First-principles data

Q: What does rev-vdW-DF2 give for CH on the (111) surface of iridium precovered with 9.7 oxygen atoms per nm² (surface cell area 1.03 nm²) (remark: this method missed its lab check on clean surfaces; the layer rearranges into a higher form than its reference, and a lower one may exist; the search may have missed a lower arrangement of the layer)?
A: The formation energy (against CH4(g) and H2(g)) is 1.50 eV and the change in adsorption energy from the clean surface (positive if weaker) is 1.09 eV.

Task: estimate the r2SCAN result for fluorine interstitial (F_i) in low-density amorphous InGaZnO<sub>4</sub>, density 5.53 g/cc (site where it relaxes to a fluoride ion in the -1 charge state, F coordinated to Zn (2.00 Å) and In (2.06 Å), Fermi level at the CBM, relative to ½F<sub>2</sub>) (remark: a learned potential made the glass; not checked against measurements; one site in one model).
Answer: formation energy (charge -1) -3.86 eV

Task: estimate the optB88-vdW//rev-vdW-DF2 result for SiCl<sub>3</sub> on Si-terminated NiSi<sub>2</sub>(111) with 5.2 Cl atoms per nm² preadsorbed (surface cell area 1.15 nm²) (remark: the same calculation in rev-vdW-DF2 missed its lab check on clean surfaces).
Answer: formation energy (against HCl(g), SiH4(g) and H2(g)) -3.04 eV and change in adsorption energy from the clean surface (positive if weaker) 0.44 eV

Q: What does r²SCAN+rVV10//rev-vdW-DF2 give for Rh(cod)Cp adsorbed on Rh(211) precovered with 1.1 (Cp) per nm² (1.78 nm² cell, cod: 1,5-cyclooctadiene) (remark: the same calculation in rev-vdW-DF2 missed its lab check on clean surfaces; the slab's lower magnetic state isn't used)?
A: The formation energy (against Rh(cod)Cp(g)) is -3.36 eV and the change in adsorption energy from the clean surface (positive if weaker) is 0.40 eV.

Task: estimate the HSE06 result for W on Si's site near the interface of pseudomorphic Si0.75Ge0.25 on Si(001) (2.1 Å into the Si0.75Ge0.25 from interface 1, at a site bonded to 4 Si, Fermi level at the VBM of Si0.75Ge0.25, against bcc W and Si) (remark: one site in one model; a hybrid's energy for a metal is a doubtful reference; not checked against measurements).
Answer: formation energy (charge 0) 3.83 eV and formation energy (charge -1) 4.64 eV

Task: estimate the rev-vdW-DF2 result for SiH<sub>2</sub>Cl on Si-terminated tetragonal WSi<sub>2</sub>(112) at an initial Si adatom coverage of 9.6 × 10¹⁴ cm⁻² (surface cell area 1.24 nm²) (remark: this method missed its lab check on clean surfaces; the surface itself rearranges).
Answer: formation energy (against SiH4(g), HCl(g) and H2(g)) -1.70 eV and change in adsorption energy from the clean surface (positive if weaker) 0.00 eV

Task: estimate the RPBE//rev-vdW-DF2 result for adsorbed CH<sub>2</sub>C(CH<sub>2</sub>)N on the Al/Cu-terminated (001) facet of the η2 phase of CuAl (lattice parameters a > c > b) (remark: the same calculation in rev-vdW-DF2 missed its lab check).
Answer: formation energy (against CH4(g), NH3(g) and H2(g)) 3.46 eV

Task: estimate the r²SCAN+rVV10//rev-vdW-DF2 result for SiH<sub>3</sub> adsorbed on the N(CH<sub>3</sub>)<sub>2</sub>-precovered Si-terminated TaSi<sub>2</sub>(10-12) surface (3.9 N(CH<sub>3</sub>)<sub>2</sub>/nm²) (surface cell area 1.53 nm²) (remark: the same calculation in rev-vdW-DF2 missed its lab check on clean surfaces; the surface itself rearranges; the layer rearranges into a higher form than its reference, and a lower one may exist).
Answer: formation energy (against SiH4(g) and H2(g)) -0.48 eV and change in adsorption energy from the clean surface (positive if weaker) 0.49 eV